Computed values

Q: What does PBEsol give for randomly distributed Si_Al substitutional defects in cubic nickel monoaluminide (NiAl) in Pm$\bar{3}$m (25.0 per 100 lattice sites, or 50% of the Al sites)?
A: The typical Al–Al NN distance is 2.77 Å, the typical shortest Al–Si distance for each Al atom is 2.76 Å, the typical shortest Al–Ni distance for each Al atom is 2.44 Å, the typical Si–Si NN distance is 2.83 Å, the typical shortest Si–Ni distance for each Si atom is 2.35 Å and the typical Ni–Ni NN distance is 2.65 Å.

Q: What does PBEsol give for a-Ni$_{60}$Al$_{15}$O$_{25}$ (melt-quenched, begun with parallel moments) (remark: its elements have begun to separate, so it may depend on the cell's size; a learned potential made the glass)?
A: The characteristic distance from Al to its nearest Al neighbour is 2.83 Å, the typical Al→O NN distance is 1.77 Å, the typical Al→Ni NN distance is 2.78 Å, the characteristic distance from O to its nearest O neighbour is 2.55 Å, the typical O→Ni NN distance is 1.99 Å and the characteristic distance from Ni to its nearest Ni neighbour is 2.32 Å.